| formula | case | functional | remark | result |
|---|---|---|---|---|
| low quartz (SiO2) | B_Si-V_O complex, charge +1, C1 symmetry, local vibrational mode: the 2nd highest of 4 | PBEsol at r2SCAN's lattice | its lab check passed, but had no case like this | harmonic vibrational frequency 1317 cm-1 |
| clean Si(100)-p(2×2) with buckled dimers | band of the rock of CH3 bonded to Si (mixed with the antisymmetric Si-C stretch of CH3 bonded to Si; the 2nd highest in wavenumber of 3 such; 2 modes per cell) at the reacting site after the step SiMe3(NMe2) → SiMe3* + NMe2*, 1.2 nm² cell | r2SCAN+rVV10 | the product may have lower forms | intensity-weighted band centre (harmonic) 741 cm-1 |